compound	space group	system	theory	remark	result
β-phase Si₃N₄ (0001) surface with areal densities of 6.0 NH₂/nm² and 6.0 NH/nm²	-	band of the symmetric C-H stretch of CH3 bonded to C (2 modes per cell) at the reacting site after the step Ru(dmbd)(CO)3 → Ru(dmbd)(CO)2* + CO (dmbd = 2,3-dimethylbutadiene), simulation cell of 1.5 nm²	PBEsol	such values missed their lab check in r2SCAN+rVV10; the product may have lower forms	intensity-weighted band centre (harmonic) 2939 1/cm
trigonal ZrS₂	P3̄m1	1T phase, slip plane (0001), shear direction [11̄00], remaining stresses relaxed to zero	r2SCAN+rVV10	the indices depend on the axes' setting, which may be turned 180° about c from the usual one; on a k-mesh that may miss the band edges	calculated E_gap (shear strain = 14%) 1.08 eV
monoclinic HfO₂	P2₁/c	defect pair of Hf-site Al and Cu in an interstitial position, most favourable atomic arrangement for each defect charge	r2SCAN	not checked against measurements	relaxation volume of the defect with charge +2, electron chemical potential at the VBM 1.2 Å3; trace of the relaxation volume tensor for q = +2, EF at the CBM 2.9 Å3; strain derivative of the defect formation energy, dE_f/dε, for biaxial tension in the (001) plane, q = +2, EF at the VBM 40 meV/%; slope of defect formation energy vs. tensile strain, uniaxial stress along [100], charge +2, Fermi level at the valence band edge 8 meV/%
MoBr₄/N(CH₃)₂-covered tetragonal MoSi₂(112) (Si-terminated, 4.0 N(CH₃)₂/nm²)	-	A = 1.24 nm²	rev-vdW-DF2	this method missed its lab check on clean surfaces; an adsorbed state may be short-lived; it may split as it lands; it binds differently on the clean surface	shift in adsorption energy vs. the clean surface (positive if weaker) 2.46 eV
gas-phase ion-pair formation e⁻ + Cu(acac)(PMe3) → Cu(PMe3)⁺ + acac⁻ + e⁻	-	acac: acetylacetonato	ωB97M-V//ωB97X-D3(BJ)	not checked against measurements	thermochemical threshold at 0 K 6.67 eV
one Cl atom on free-standing monolayer h-BN with a four-atom hole (one B and its three neighbours)	-	-	transition-state theory on HSE06-D3(BJ) on r2SCAN+rVV10 geometries	not checked against measurements; bonds of the sheet break open; only between two bound sites, not for getting free; leaving the opening costs more; rough, by a factor of ten or more; no tunnelling	log_10[k(25 °C)/s⁻¹] for crossing the sheet-penetration barrier from the site where it lands -2.2; log_10[k(400 °C)/s⁻¹] for crossing the sheet-penetration barrier from the site where it lands 5.7
GaN(101̄0) whose top Ga and N atoms bear one F and one H respectively, with 3 F substituted for each of 6.1 N per nm²	-	cell area 0.99 nm²	r2SCAN+rVV10	from a provisional projection	mean pre-modification ICOHP of the unbroken back bonds to N for a lifted surface Ga atom that binds 4 added F -5.68 eV; ICOHP_avg of retained Ga–N back bonds following the modification step (lifted surface Ga coordinated by 4 introduced F) -5.33 eV
hydrolytic Si–O bond cleavage in the aluminum silicate cluster Si(OH)₃-OAl(OH)₂(H₂O) with aqueous H₃O⁺ as the acid	-	3 added explicit waters, c(etchant) = 1 mol/L, along the associative path	PBE0-D3(BJ)/SMD//B3LYP-D4	this method missed its lab check; the metal has fewer neighbors than in many solids, so may react far more easily than its film; the metal may hold too few waters; forms with a further bridge, which can be much lower, were left out	ΔG‡(25 °C, largest rise from reactants or any earlier minimum) 70.6 kJ/mol; log10 of the per-bond transition state theory rate in s⁻¹ at 25 °C in 1 M etchant 0.4
gallium at the coincidence-lattice interface between Ru(0001) and the O-terminated (0001) face of α-quartz SiO₂	-	area per solute 0.82 nm², supercell with 13:4 surface cells, rotation angle 13.9°, in-plane strains in SiO₂ of -0.9% and -0.9%	r2SCAN	not checked against measurements; an idealized interface, with no sites tried inside the SiO2	segregation energy at the most stable site, relative to a substitutional site in bulk Ru (negative = favorable segregation) -1.14 eV
HfZrO4	Pc	La on Zr's site next to Y on Hf's site, polar orthorhombic phase, Hf and Zr in alternate (001) planes, charge 0, atom: Zr with 8 O at 2.00 to 2.51 Å, 3.5 Å from the defect	HSE06 ΔSCF on r2SCAN geometries	such values missed their lab check, which had only other elements	Zr 3d core-level binding energy shift from the defect-free crystal 0.05 eV
Ni in place of Ti at the (113) twin boundary in C54-phase TiSi₂	-	areal solute density 1.4 atoms/nm², lattice parameters ordered a < b < c	r2SCAN	-	d_min(Ni-Si) 2.30 Å; Bader charge of the Ni solute -0.53 e; expansion normal to the boundary relative to the clean boundary -0.05 Å
cubic Ni₃Si	Pm3̄m	Ni-site Nb, chemical potentials bounded by the elemental phases or spontaneous vacancy formation, competing compounds not considered	optB86b-vdW on r2SCAN geometries	not checked against measurements	Nb impurity formation energy in the Ni-rich limit, referenced to bulk Nb 1.12 eV; Nb impurity formation energy in the Si-rich limit, referenced to bulk Nb 0.52 eV